Task: estimate the r²SCAN+rVV10 result for the reaction Al-N + H2O → Al-OH + H-N of one molecule with one Al-N bond in amorphous Al3O3N (at one 1.87 Å bond picked for a low transition state, with the attacked Al bonded to 3 O and 1 N, and the leaving N to 4 Al at angles of 87°, 116° and 129° to the bond) (remark: not checked against measurements; a learned potential made the glass; other bonds change too; the search is unsure in glasses with a metal).
Answer: insertion energy of the intact molecule from the gas phase to a site beside the bond in the empty glass -0.20 eV

Task: estimate the r²SCAN on r²SCAN+rVV10 geometries result for the reaction Si-F + NH3 → Si-NH2 + HF of one molecule with one Si-F bond in fluorinated silicate glass (SiOF) containing 7 at.% F (Si36F8O68 cell) (at one 1.58 Å bond picked for a low transition state, with the attacked Si bonded to F at 1.58, O at 1.60, O at 1.61 and O at 1.62 Å, and the leaving F to Si at 1.58 Å, the 1st of 2 such) (remark: not checked against measurements; the glass is a bond-switching model).
Answer: insertion energy of the intact molecule from the gas phase to a site beside the bond in the empty glass 0.00 eV

Q: What does r²SCAN on r²SCAN+rVV10 geometries give for the reaction Si-CH3 + H2S → Si-SH + CH4 of one molecule with one Si-CH3 bond in amorphous organosilicate dielectric (SiCOH) averaging 0.67 methyl groups per silicon atom (simulated as Si27C18O45H54) (representative scissile bond of 1.85 Å, attacked Si center bearing 3 O and 1 C, departing C bearing 3 H and 1 Si, angled 108°, 112° and 113° from that bond) (remark: not checked against measurements; the glass is a bond-switching model)?
A: The insertion energy of the intact molecule from the gas phase to a site beside the bond in the empty glass is -0.04 eV.

Task: estimate the r²SCAN+rVV10 result for the reaction Si-O + NH3 → Si-NH2 + H-O of one molecule with one Si-O bond in Si32P4O74 supercell representing PSG with Si/P = 8 (at one 1.63 Å bond picked for a low transition state and for a low product, with the attacked Si bonded to 4 O, and the leaving O to 1 P and 1 Si at an angle of 155° to the bond) (remark: not checked against measurements; the glass is a bond-switching model).
Answer: insertion energy of the intact molecule from the gas phase to a site beside the bond in the empty glass -0.74 eV

Task: estimate the r²SCAN+rVV10 result for the reaction Si-CH3 + NH3 → Si-NH2 + CH4 of one molecule with one Si-CH3 bond in hydrogenated amorphous silicon carbide (SiC:H) with 42% H (modelled as Si40C44H60) (at one 1.86 Å bond picked for a low product, with the attacked Si bonded to 4 C, and the leaving C to 3 H and 1 Si at angles of 107°, 113° and 114° to the bond) (remark: not checked against measurements; the glass is a bond-switching model).
Answer: insertion energy of the intact molecule from the gas phase to a site beside the bond in the empty glass 0.39 eV

Q: What does r²SCAN on r²SCAN+rVV10 geometries give for the reaction Si-O + HBr → Si-Br + H-O of one molecule with one Si-O bond in glassy Si2N2O (at a typical Si–O–Si linkage of 135°, breaking bond 1.63 Å, target Si bonded to 2 O and 2 N, leaving O to 2 Si) (remark: not checked against measurements; a learned potential made the glass)?
A: The insertion energy of the intact molecule from the gas phase to a site beside the bond in the empty glass is 3.72 eV.

Q: What does PBE0-D3(BJ) on r²SCAN+rVV10 geometries give for the reaction Si-CH3 + H2 → Si-H + CH4 of one molecule with one Si-CH3 bond in amorphous SiCN:H dielectric whose H atomic fraction is 39% (represented by Si36N22C28H54) (at one typical 1.88 Å bond of the attacked SiC4 unit, leaving-group C attached to 3 H and 1 Si, its other bonds at 107°, 113° and 115° to this one) (remark: not checked against measurements; the glass is a bond-switching model)?
A: The insertion energy of the intact molecule from the gas phase to a site beside the bond in the empty glass is -0.14 eV.

Q: What does r²SCAN+rVV10 give for the reaction Si-CH3 + NH3 → Si-NH2 + CH4 of one molecule with one Si-CH3 bond in Si22C22O33H66 model of organosilicate glass (SiCOH) with a methyl-to-silicon ratio of 1 (one site picked for a low-lying TS, d(Si–C) = 1.84 Å, attacked Si bound to 3 O + 1 C, leaving C to 3 H + 1 Si, ∠Si–C–X = 111°, 111°, 112°) (remark: not checked against measurements; the glass is a bond-switching model)?
A: The insertion energy of the intact molecule from the gas phase to a site beside the bond in the empty glass is -0.32 eV.

Q: What does PBE0-D3(BJ) on r²SCAN+rVV10 geometries give for the reaction Si-OH + H2O → Si-OH + H2O of one molecule with one Si-OH bond in a-SiO2 with OH:Si = 1:6 (Si36O75H6 cell) (single typical site, bond length 1.61 Å, target Si coordination: 4 O, leaving O coordination: 1 H and 1 Si, angle to the bond at O: 127°) (remark: not checked against measurements; the glass is a bond-switching model)?
A: The insertion energy of the intact molecule from the gas phase to a site beside the bond in the empty glass is -0.48 eV.

Q: What does PBE0-D3(BJ) on r²SCAN+rVV10 geometries give for the reaction Si-N + H2 → Si-H + H-N of one molecule with one Si-N bond in amorphous SiOCN containing 11 atomic percent hydrogen (modeled as Si40O40N18C10H14) (one reaction site chosen for a low transition state: 1.73 Å bond, attacked Si with 2 O, 1 N and 1 C nearest neighbors, leaving N 3-fold coordinated by Si at 107° and 135° to the bond) (remark: not checked against measurements; the glass is a bond-switching model)?
A: The insertion energy of the intact molecule from the gas phase to a site beside the bond in the empty glass is -0.15 eV.

Task: estimate the r²SCAN on r²SCAN+rVV10 geometries result for the reaction Ge-O + HF → Ge-F + H-O of one molecule with one Ge-O bond in glassy GeO2 (at one 1.76 Å bond picked as typical, with the attacked Ge bonded to O at 1.74, O at 1.76, O at 1.76 and O at 1.77 Å, and the leaving O to 2 Ge at an angle of 126° to the bond) (remark: not checked against measurements; a learned potential made the glass).
Answer: insertion energy of the intact molecule from the gas phase to a site beside the bond in the empty glass -0.32 eV

Task: estimate the rev-vdW-DF2 on r²SCAN+rVV10 geometries result for the reaction Si-O + HF → Si-F + H-O of one molecule with one Si-O bond in borophosphosilicate glass with three B and two P to 14 Si (modelled as Si28B6P4O75) (at one 1.61 Å bond picked as typical, with the attacked Si bonded to 4 O, and the leaving O to 2 Si at an angle of 137° to the bond) (remark: not checked against measurements; the glass is a bond-switching model).
Answer: insertion energy of the intact molecule from the gas phase to a site beside the bond in the empty glass -0.16 eV

Q: What does PBE0-D3(BJ) on r²SCAN+rVV10 geometries give for the reaction Si-O + HCl → Si-Cl + H-O of one molecule with one Si-O bond in organosilicate glass (SiCOH) with one methyl group to three Si (modelled as Si30C10O55H30) (at one 1.65 Å bond picked for a low transition state, with the attacked Si bonded to 3 O and 1 C, and the leaving O to 2 Si at an angle of 122° to the bond) (remark: not checked against measurements; the glass is a bond-switching model)?
A: The insertion energy of the intact molecule from the gas phase to a site beside the bond in the empty glass is -0.41 eV.

Q: What does PBE0-D3(BJ) on r²SCAN+rVV10 geometries give for the reaction B-C + H2O → B-OH + H-C of one molecule with one B-C bond in amorphous SiBCN containing 8 atomic percent hydrogen (modeled as Si28B24N54C8H10) (for cleavage of one typical B–C bond of length 1.6 Å, B center bound to 2 N and 1 C, departing C bound to 4 B, angles at C of 108°, 118° and 119° to the bond) (remark: not checked against measurements; the glass is a bond-switching model; this glass's gap and easiest reactions may be those of defects)?
A: The insertion energy of the intact molecule from the gas phase to a site beside the bond in the empty glass is -0.50 eV.

Q: What does PBE0-D3(BJ) on r²SCAN+rVV10 geometries give for the reaction Si-N + HF → Si-F + H-N of one molecule with one Si-N bond in Si44N62H26 model of a-SiN:H with 20% hydrogen content (one typical site with d(Si–N) = 1.76 Å, CN(attacked Si) = 4 N, CN(leaving N) = 1 H + 2 Si, angles at N = 103° and 121° to this bond) (remark: not checked against measurements; the glass is a bond-switching model)?
A: The insertion energy of the intact molecule from the gas phase to a site beside the bond in the empty glass is -0.06 eV.

Task: estimate the r²SCAN on r²SCAN+rVV10 geometries result for the reaction Si-N + NH3 → Si-NH2 + H-N of one molecule with one Si-N bond in glassy Si3N4 (bond selected as typical, Si–N distance 1.74 Å, first shell of 4 N for the attacked Si and 3 Si for the leaving N, Si–N–Si angles involving the bond 109°, 130°) (remark: not checked against measurements; a learned potential made the glass; other bonds change too).
Answer: insertion energy of the intact molecule from the gas phase to a site beside the bond in the empty glass 1.65 eV

Task: estimate the r²SCAN on r²SCAN+rVV10 geometries result for the reaction Si-C + NH3 → Si-NH2 + H-C of one molecule with one Si-C bond in organosilicate glass (SiCOH) with CH2 as a quarter of its bridges (modelled as Si32C16O48H32) (at one 1.88 Å bond picked for a low transition state, with the attacked Si bonded to 1 O and 3 C, and the leaving C to 2 H and 2 Si at angles of 103°, 112° and 120° to the bond) (remark: not checked against measurements; the glass is a bond-switching model).
Answer: insertion energy of the intact molecule from the gas phase to a site beside the bond in the empty glass 1.03 eV

Task: estimate the PBE0-D3(BJ) on r²SCAN+rVV10 geometries result for the reaction Si-N + NH3 → Si-NH2 + H-N of one molecule with one Si-N bond in amorphous SiCN:H dielectric whose H atomic fraction is 21% (represented by Si46N32C26H28) (single representative site, d(Si–N) = 1.86 Å, attacked Si coordination: 2 N + 2 C, leaving N coordination: 3 Si, ∠Si–N–Si = 117° and 128° to the breaking bond) (remark: not checked against measurements; the glass is a bond-switching model; other bonds change too; this glass's gap and easiest reactions may be those of defects; counted from a lower form of the glass).
Answer: insertion energy of the intact molecule from the gas phase to a site beside the bond in the empty glass -0.65 eV

Q: What does PBE0-D3(BJ) on r²SCAN+rVV10 geometries give for the reaction Si-C + H2 → Si-H + H-C of one molecule with one Si-C bond in hydrogen-free silicon oxycarbide glass with 9 atomic percent carbon (simulated as Si42C10O64) (for cleavage of one typical Si–C bond of length 1.89 Å, Si center bound to 3 O and 1 C, departing C bound to 4 Si, angles at C of 107°, 114° and 117° to the bond) (remark: not checked against measurements; the glass is a bond-switching model)?
A: The insertion energy of the intact molecule from the gas phase to a site beside the bond in the empty glass is -0.15 eV.

Q: What does r²SCAN on r²SCAN+rVV10 geometries give for the reaction Al-O + H2O → Al-OH + H-O of one molecule with one Al-O bond in glassy Al2O3 (bond selected as typical, Al–O distance 1.79 Å, first shell of 4 O for the attacked Al and 3 Al for the leaving O, Al–O–Al angles involving the bond 125°, 134°) (remark: not checked against measurements; a learned potential made the glass; other bonds change too; the search is unsure in glasses with a metal)?
A: The insertion energy of the intact molecule from the gas phase to a site beside the bond in the empty glass is 0.35 eV.

Q: What does PBE0-D3(BJ) on r²SCAN+rVV10 geometries give for the reaction Si-O + HF → Si-F + H-O of one molecule with one Si-O bond in Si40O70 model of amorphous SiOₓ with x = 1.75 (single representative bond, d(Si–O) = 1.63 Å, ∠Si–O–Si = 147°, attacked Si bonded to 3 O + 1 Si, leaving O to 2 Si) (remark: not checked against measurements; the glass is a bond-switching model)?
A: The insertion energy of the intact molecule from the gas phase to a site beside the bond in the empty glass is -0.25 eV.

Q: What does r²SCAN on r²SCAN+rVV10 geometries give for the reaction Ga-O + H2O → Ga-OH + H-O of one molecule with one Ga-O bond in amorphous Ga2O3 (at one 1.89 Å bond picked for a low transition state, with the attacked Ga bonded to 5 O, and the leaving O to 3 Ga at angles of 103° and 118° to the bond) (remark: not checked against measurements; a learned potential made the glass; other bonds change too; the search is unsure in glasses with a metal)?
A: The insertion energy of the intact molecule from the gas phase to a site beside the bond in the empty glass is -0.39 eV.

Q: What does rev-vdW-DF2 on r²SCAN+rVV10 geometries give for the reaction Si-O + H2S → Si-SH + H-O of one molecule with one Si-O bond in glassy SiO2 (a single typical 1.62 Å bond between the attacked Si (bound to 4 O) and the leaving O (bound to 2 Si, bond angle 128°)) (remark: not checked against measurements; a learned potential made the glass)?
A: The insertion energy of the intact molecule from the gas phase to a site beside the bond in the empty glass is 0.58 eV.

Q: What does r²SCAN+rVV10 give for the reaction Hf-O + H2O → Hf-OH + H-O of one molecule with one Hf-O bond in glassy Hf2Si2O5N2 (at one 1.89 Å bond picked as typical, with the attacked Hf bonded to 3 O and 2 N, and the leaving O to 1 Si and 1 Hf at an angle of 157° to the bond) (remark: not checked against measurements; a learned potential made the glass; the search is unsure in glasses with a metal)?
A: The insertion energy of the intact molecule from the gas phase to a site beside the bond in the empty glass is -0.54 eV.

Task: estimate the r²SCAN+rVV10 result for the reaction Si-H + H2O → Si-OH + H2 of one molecule with one Si-H bond in a-Si:H supercell of composition H12Si108 (hydrogen atomic fraction 10%) (at one 1.5 Å bond picked for a low product, with the attacked Si bonded to 1 H and 3 Si, and the leaving H to 1 Si) (remark: not checked against measurements; a learned potential made the glass; some cells of the glass have a lower form).
Answer: insertion energy of the intact molecule from the gas phase to a site beside the bond in the empty glass -0.18 eV

Q: What does r²SCAN+rVV10 give for the reaction Ta-O + H2O → Ta-OH + H-O of one molecule with one Ta-O bond in glassy Ta2O5 (single 1.85 Å bond picked for low TS energy, attacked Ta 5-fold coordinated by O, leaving O 2-fold coordinated by Ta, bond angle at that O 134°) (remark: not checked against measurements; a learned potential made the glass; other bonds change too; the search is unsure in glasses with a metal)?
A: The insertion energy of the intact molecule from the gas phase to a site beside the bond in the empty glass is -1.07 eV.

Q: What does PBE0-D3(BJ) on r²SCAN+rVV10 geometries give for the reaction C=C + H2O → C(OH)-CH of one molecule with one C=C bond in amorphous C96H54 (a-C:H, [H] = 36 at.%) (at one 1.34 Å bond picked as typical, with the attacked C bonded to 1 H and 2 C, and the double bond's other C to 1 H and 2 C at angles of 119° and 121° to the bond) (remark: not checked against measurements; the glass is a bond-switching model)?
A: The insertion energy of the intact molecule from the gas phase to a site beside the bond in the empty glass is 0.11 eV.

Task: estimate the r²SCAN on r²SCAN+rVV10 geometries result for the reaction Si-Si + H2O → Si-OH + H-Si of one molecule with one Si-Si bond in Si44O66 model of amorphous SiOₓ with x = 1.5 (at a 2.31 Å bond chosen as representative, where the Si under attack is bound to 1 O and 3 Si and the departing Si to 3 O and 1 Si, the latter's back bonds at 105°, 111° and 116° to the bond) (remark: not checked against measurements; the glass is a bond-switching model).
Answer: insertion energy of the intact molecule from the gas phase to a site beside the bond in the empty glass -0.45 eV

Q: What does PBE0-D3(BJ) on r²SCAN+rVV10 geometries give for the reaction Hf-O + H2 → Hf-H + H-O of one molecule with one Hf-O bond in glassy HfSiO4 (for one 2.1 Å Hf–O bond chosen for its low-energy transition state, attacked Hf coordinated by 5 O, leaving O by 3 Hf, Hf–O–Hf angles 97° and 108° to that bond) (remark: not checked against measurements; a learned potential made the glass; the search is unsure in glasses with a metal)?
A: The insertion energy of the intact molecule from the gas phase to a site beside the bond in the empty glass is -0.08 eV.

Task: estimate the r²SCAN+rVV10 result for the reaction Hf-O + CH3OH → Hf-OCH3 + H-O of one molecule with one Hf-O bond in glassy HfO2 (at one representative 2.17 Å Hf–O bond, attacked Hf coordinated by 7 O, leaving O by 4 Hf at 101°, 106° and 130° to that bond) (remark: not checked against measurements; a learned potential made the glass; other bonds change too; the search is unsure in glasses with a metal).
Answer: insertion energy of the intact molecule from the gas phase to a site beside the bond in the empty glass 2.22 eV